- WNbS₄ (#160), neutral niobium on the tungsten site (Nb_W) (site 1 of 2), 36-atom supercell: r2SCAN+D3(BJ) density of states within about 0.4 eV of the Fermi level 0.444 states/eV per atom
- TiAlSiN(101̄0) surface (#186), 12.3-Å-thick slab: r2SCAN (remark: doubtful: a label or description may not fit the structure that was computed) work function 3.74 eV
- CrNa₂O₄(100) surface (#121), 11.0-Å-thick slab: HSE06 mean distance to the nearest neighbour 1.799 Å, distance between the film's outermost nuclei 9.811 Å, shortest distance between two atoms 1.618 Å
- Ga₃NiSr(100) surface (#107), 6.4-Å-thick slab: r2SCAN work function 3.66 eV
- CaLaIrCu (Amm2): PBEsol (remark: without LO-TO splitting) highest zone-center phonon 189 cm⁻¹
- V5GaAl2, (100) film, about 9 Å thick ({110} on the underlying tetragonal axes), with Mg for the outermost Al: PBEsol density of states within about 0.2 eV of the Fermi level 0.917 states/eV per atom
- InZr₃C (#12): SG4 density of states within about 0.2 eV of the Fermi level 0.457 states/eV per atom
- Pb3S2Te (P-1), Br substituting for Te, 1 in 4: SCAN+rVV10 (remark: doubtful: it includes the strain energy of another functional's geometry) substitution energy -0.60 eV